DFT results

We ran r2SCAN-D4//ωB97X-D3(BJ) on gaseous Rh(PMe3) (name: (trimethylphosphine)rhodium) (remark: not checked against measurements; more diffuse functions might bind the anion more; the ion is at best metastable) and found that its adiabatic electron affinity is 0.47 eV and its anion vertical detachment energy is 0.54 eV. When a vacancy of O next to a vacancy of O in Si2N2O in Cmc21 (charge -2) is calculated with r2SCAN (remark: such values missed their lab check; the frozen core may make Si's shifts 10 to 20% too large), the initial-state Si 2p binding-energy shift from the perfect crystal (one atom 1.6 Å from the defect's centre) is -2.02 eV, the initial-state Si 2p binding-energy shift from the perfect crystal (one atom 1.7 Å from the defect's centre) is -1.83 eV, the initial-state Si 2p binding-energy shift from the perfect crystal (one atom 1.9 Å from the defect's centre) is -1.90 eV, the initial-state Si 2p binding-energy shift from the perfect crystal (one atom 2.0 Å from the defect's centre) is -1.76 eV, the initial-state Si 2p binding-energy shift from the perfect crystal (one atom 3.8 Å from the defect's centre) is -1.19 eV and the initial-state Si 2p binding-energy shift from the perfect crystal (one atom 3.9 Å from the defect's centre) is -1.26 eV. When the band of the bend of CH bonded to two C (mixed with the C-C stretch of CH bonded to two C; the highest in wavenumber of 8 such; 2 modes per cell) at the reacting site after the step aniline → NHPh* + H* (aniline dissociates at a bond to H) on Cu(111) (clean) (computational cell 0.9 nm² in area) is calculated with r2SCAN+rVV10 (remark: the product may have lower forms), the share of the named motion in the band is 51 %. When an O atom (bonded to 4 In; 2.75 Å from the defect) at interstitial H (charge -1; as H on metal; nearest metals In at 1.8 Å, In at 2.3 Å, In at 2.5 Å, In at 2.5 Å and In at 3.2 Å) in In₂O₃ in the amorphous phase is calculated with HSE06 on r2SCAN geometries (remark: such values missed their lab check; a learned potential made the glass; usually not the lowest form at this charge), the quadrupole coupling C_Q of ¹⁷O is 5.02 MHz. When aqueous [Cu(C2H8N2)2]⁺ (distorted tetrahedral, singlet, ligand bound by 4 amine N; ligand, in any protonation state: ethylenediamine) is calculated with ωB97M-V/SMD//B3LYP-D4 with no outer waters, the lowest Wiberg bond order from Cu to the ligand's amine N is 0.13 and the highest Wiberg bond order from Cu to the ligand's amine N is 0.14. We ran r2SCAN+rVV10 on MoOCl4 adsorbed on Si(100)-(2×1), with one OH and one H on each dimer, and every OH on the same side of the row (coverage 0.85 per nm², intact) (remark: not checked against measurements; the gap nearly closes, so it's sensitive to the cell and method; at best metastable, as a reacted form is lower in r2SCAN+rVV10) and found that its adsorption energy (negative if bound) is -1.33 eV. We ran RPBE//r2SCAN+rVV10 on the reaction Cl(g) → Cl(surface) on bare Mo(110) following chlorine adsorption, 4.8 × 10¹⁴ cm⁻² Cl added (periodic surface cell, 0.84 nm² in area) (remark: r2SCAN+rVV10 missed its lab check) and found that its mean reaction energy (from zero up to this coverage) is -3.81 eV. We ran DD-PBE0 on HSE06 geometries on the H-H pair (Hᵢ–Hᵢ) in m-O₂Zr (charge +1, spin 1/2, about C1 symmetry, nucleus: Zr with 7 O at 2.13 to 2.25 Å and 1 H at 2.39 Å, with the most spin) (remark: this charge is never the stable one) and found that its net spin on the atom (in its Voronoi cell) is 0.342 electrons. When the product complex of the gas-phase ligand exchange NbCl5 + AlH3 → NbHCl4 + AlH2Cl (singlet) is calculated with ωB97M-V//ωB97X-D3(BJ) (remark: not checked against measurements), the enthalpy at 298 K relative to the separated reactants is -180.7 kJ/mol. We ran LDA on r2SCAN+rVV10 geometries on free-standing TiO₂ in the rutile structure (P42/mnm, (101) slab, thickness = 3 cation layers) (clean surface) (remark: not checked against measurements; these methods wrongly put other TiO2 phases below rutile) and found that its energy relative to the bulk rutile (P42/mnm) phase is 777.0 meV per cation. When gaseous MeNH2 (name: methylamine) is calculated with binary-encounter-Bethe (BEB) theory on Hartree-Fock orbitals with an ωB97M-V threshold (remark: not checked against measurements), the electron energy at the peak of the ionization cross section is 78 eV. We ran DD-PBE0 + transition-state theory with r2SCAN prefactors on an O vacancy in amorphous Ga2O3 (180-atom sample no. 2) (remark: a learned potential made the glass; not checked against measurements) and found that its log10 of the defect's diffusivity in cm²/s (at 100 °C, Fermi level at the conduction band minimum, with trapping at charge 0) is -48.7, its log10 of the defect's diffusivity in cm²/s (at 200 °C, Fermi level at the conduction band minimum, with trapping at charge 0) is -38.6, its log10 of the defect's diffusivity in cm²/s (at 300 °C, Fermi level at the conduction band minimum, with trapping at charge 0) is -32.0 and its log10 of the defect's diffusivity in cm²/s (at 400 °C, Fermi level at the conduction band minimum, with trapping at charge 0) is -27.3. When an O atom (bonded to 2 In, 1 Ga and 1 Zn; to 2 In and 1 Ga without the defect; 3.23 Å from the defect) at interstitial H (charge -1; as a hydroxyl; nearest metals Ga at 2.4 Å, In at 2.6 Å, Zn at 2.7 Å, In at 2.7 Å and In at 2.9 Å) in amorphous In-Ga-Zn oxide (In:Ga:Zn = 3:1:2) is calculated with r2SCAN (remark: not checked against measurements; a learned potential made the glass; metals trap two of the electrons, and in HSE06 such forms are almost never as stable as charge +1; includes a lasting rearrangement of the glass; without the cell's charged background, about 0.2 eV higher per unit of positive charge; with the core hole its sign may differ), the initial-state O 1s binding-energy shift (relative to its element's mean in the defect-free film) is 0.11 eV and the initial-state O 1s binding-energy shift (relative to the same atom without the defect) is 0.17 eV. When the Li interstitial at SF(4,1) on (0001) in hexagonal CSi in P6₃mc (4H structure, stacking in Zhdanov notation toward the Si-polar face, net charge +1, ΔE = E(site) − E(most stable bulk site on the polar fault's lower-energy side)) is calculated with PBEsol on rescaled r2SCAN geometries (VASP) (remark: not checked against measurements; uncertain by about 0.005 eV from the potential step across the fault), the site energy (0.9 Å from the fault's middle towards the anion face, beside 4 C) is 0.064 eV and the site energy (3.5 Å from the fault's middle towards the anion face, beside 4 C) is 0.009 eV. When a surface In atom (bonded to 3 O, and to C of the adsorbate; 0.6 Å below the adsorbate-free surface's top heavy atom) beside reacted AlMe3 (split into C2H6Al (on O and Zn) and CH3 (on In)) on bare a-InGaZnO₄ (coverage 0.86 × 10¹⁴ cm⁻²) is calculated with PBEsol ΔSCF on r2SCAN+rVV10 geometries (remark: its lab check passed, but had no case like this; one small patch, and a learned potential made the glass; its calibration, in a metal, may not carry over; other products may be lower), the core-level In 3d5/2 binding energy (from the vacuum level of the adsorbate-free surface, calibrated to one measured line) is 449.99 eV. We ran rev-vdW-DF2 on a bilayer of MoSSe (Se-Mo-S from the bottom) on MoSSe (S-Mo-Se from the bottom) sliding from AbA BaB to AbA CbC stacking (stacking listed bottom to top, anions in uppercase) (remark: not checked against measurements; sensitive to the choice of valence shells) and found that its interlayer binding energy (in AbA BaB stacking) is 23.10 meV/Å², its sliding barrier (out of AbA BaB stacking) is 30.97 meV per unit cell, its sliding barrier per area (out of AbA BaB stacking) is 3.432 meV/Å², its sliding barrier (out of AbA CbC stacking) is 2.15 meV per unit cell and its peak interlayer shear stress (out of AbA BaB stacking) is 691 MPa.